Computed values

According to optB88-vdW//rev-vdW-DF2, the reaction CH3CH(CH3)OH* → CH3C(CH3)OH* + H* on Ru(0001) precovered with 1.3 cod per nm² (1.59 nm² cell, cod: 1,5-cyclooctadiene) (remark: the same calculation in rev-vdW-DF2 missed its lab check on clean surfaces' barriers; the clean surface's cell may differ in width) has an energy of the transition state less that on the clean surface, both relative to the gas of 0.17 eV.